charge-compensated Ba-doped tetragonal ZrO2 (P42/nmc) with Ba on 3.12% of cation sites and vacancies on 1.56% of O sites, coherent with the (111) plane of the polar phase at +1% biaxial strain, in its own most stable orientation, one SQS supercell (Zr31BaO63); r²SCAN+rVV10 (remark: the tetragonal cell is distorted, and is tetragonal only on average); density 6.015 g/cm³; effective polar phonon frequency 255 cm-1